Compound	Space group	Case	Theory	Result
Cu2AgMg3	P4/mmm, tetragonal	(110) surface plane, film thickness 8.8 Å	PBEsol	work function 3.83 eV
Al4GaInAs6	Pm, monoclinic	substitutional B impurity at the Al site (site 2 of 4), 1-in-16 replacement	PET-MAD-S 1.6 (machine-learned potential)	substitution energy 2.23 eV
anti-ThCr2Si2-type BiLa2O2	-	substitutional Ce impurity at the La site, 25% Ce doping	PBEsol	lattice constant a 4.024 Å; lattice constant c 13.52 Å; mean distance from the doped site to its 4 nearest neighbours 2.264 Å; change in volume per atom -4.298 %
Mg2CdZnS4	I-42m	Cu substituting for Cd, 1 in 4	PBEsol	substitution energy 1.74 eV